Simulation summary

At the r2SCAN+rVV10 level, Ba4GeBi4 in #137 shows an EFG Vzz (Ba) of -3.47 ×10²¹ V/m², a Ba quadrupolar asymmetry parameter ηQ of 0.78, a magnitude of CQ(Ba) of 19.8 MHz, a highest zero-field quadrupole resonance frequency of the Ba nuclei of 10.9 MHz, an EFG Vzz (Ge) of -0.27 ×10²¹ V/m² and a Ge quadrupolar asymmetry parameter ηQ of 0.00.

According to r²SCAN, InBa3B9O18 in #176 has a Pugh's ductility index (B/G) of 1.88, a longitudinal sound velocity vL of 5.11 km s⁻¹, a transverse elastic wave velocity vt of 2.85 km s⁻¹, a mean sound speed of 3.17 km s⁻¹, a Debye temperature θD of 414 K and a lower limit of lattice thermal conductivity of 1.2 W m-1 K-1.

At the r²SCAN level, SmLiP4O12 in #15 shows an elastic stiffness constant C11 of 129 GPa, an elastic stiffness constant C12 of 14.2 GPa, an elastic stiffness constant C13 of 38.6 GPa, an elastic stiffness constant C22 of 135 GPa, an elastic stiffness constant C23 of 36.4 GPa and an elastic stiffness constant C33 of 113 GPa.

At the r2SCAN+rVV10 level, GaAg2SbSe4 in #82 shows an atomic volume of 27.4 Å³/atom.

At the r²SCAN level, Zn3Ir4Ti in #139 shows a formation energy from the elements of -0.51 eV atom⁻¹.

According to r2SCAN shifted to the HSE06 gap, Pu3CaK4O12 in #229 has a refractive index in the long-wavelength limit of 2.25, an ε∞ of 5.04, a refractive index at a wavelength of 589 nm of 2.70, a photon energy hν at the 1 per micron onset of direct absorption of 2.32 eV, a theoretical absorption edge offset above Eg of 0.22 eV and a photon energy hν at the 10 per micron onset of direct absorption of 2.34 eV.

At the r²SCAN level, PtZr2N in #63 shows a bare plasma frequency ωpl of 4.13 eV, a Fermi velocity vF (rms) of 3.79 ×10⁵ m/s, a ρλ of 11.9 ×10⁻¹⁶ Ω m², a smallest principal plasma frequency of 3.00 eV, a maximum plasma frequency of 5.15 eV and a best-axis ρλ of 8.84 ×10⁻¹⁶ Ω m².

According to r²SCAN, Ag4SbS4 in Cmcm has an average net Bader charge per Ag atom of 0.44 e, an average net Bader charge per Sb atom of 1.33 e and an average net Bader charge per S atom of -0.77 e.